With SCAN, we obtain for Sr2LaAl9 in R-3m (remark: doubtful: it includes the strain energy of another functional's geometry) a formation energy of -0.30 eV/atom. Calculations on YScN2 (yttrium scandium nitride) in P3m1, #156 with TM (remark: doubtful: it includes the strain energy of another functional's geometry) yield a formation energy of -1.88 eV/atom.